Simulation summary

With PBEsol, we obtain for Sr6SnS8 [Fm-3m] (on the lattice of Ca6SnS8) (remark: doubtful) an εs of 10.
With PBEsol, we obtain for tetragonal InNi₂Pt₃ [P4/mmm] (same cell size and shape as Pt₃Ni₂Au) a mean NN distance of 2.624 Å and an average In-site bond length (12 nearest neighbors) of 2.805 Å.
With PBEsol, we obtain for SrSnHgO2Br2 [Cm] a formation energy from the elements of -1.5 eV per atom.
With rVV10, we obtain for HfMo4Se10 [P-3m1] (on the lattice of HfSn4Se10) (remark: without LO-TO splitting) a top zone-centre optical mode of 197 1/cm.
Calculations on Sr2CdSb2 [Cmc21] with PBEsol yield a calculated smallest direct gap of 0.676 eV.
With r2SCAN, we obtain for hexagonal GeMnN₂ [P6₃/mmc] (same cell size and shape as CoGeN₂) a lowest zone-center optical phonon frequency (negative if imaginary) of 55.89 1/cm.
Calculations on In2NSb [R3m] with r2SCAN yield a density of states N(E) averaged over approximately EF ± 0.2 eV of 0.396 states/eV per atom.
With GW (G0W0 from r2SCAN), we obtain for wurtzite-derived Mg₂N₃P a calculated smallest direct gap of 6.248 eV.
Calculations on orthorhombic ordered InP₀.₇₅Sb₀.₂₅ [Amm2] (ε_biax = -0.75% in the (100) plane) with LDA yield an E_strained − E_unstrained of 1.138 meV per atom and an average of the two in-plane principal stresses (tension taken as positive) of -0.909 GPa.
With r2SCAN+D3(BJ), we obtain for monoclinic F₂H₄P₂Sn [C2/m] (ε_biax = -3% in the (001) plane) a calculated smallest direct gap of 2.059 eV.
Calculations on trigonal Sc₂CH₂ [P-3m1] (ε_biax = -0.5% in the (0001) plane) with PET-OMat-S (machine-learned potential) yield a lowest zone-center optical phonon frequency (negative if imaginary) of 203.1 1/cm.
Calculations on Ag3ScIn2Te6 [C2] with HSE06 yield a formation energy from the elements of -0.5 eV per atom.
Calculations on rhombohedral CdMgS₃Zn [R3m] with LDA yield an average electron effective mass of 0.17 mₑ.
With MACE-MPA-0 (machine-learned potential), we obtain for cubic LiPtScSn [F-43m] a Hill shear modulus of 46.74 GPa, an isotropic Young's modulus in the Voigt–Reuss–Hill (VRH) scheme of 123.1 GPa, a C11 of 140.9 GPa, a C12 of 97.26 GPa, a C44 of 77.40 GPa and a νH of 0.317.
Calculations on hexagonal AgAu₅ [P-62m] with r2SCAN yield a lowest zone-center optical phonon frequency (negative if imaginary) of 41.50 1/cm.
With M11-L, we obtain for rhombohedral AlBiMg₂O₆ [R3] a calculated Eg of 1.9 eV.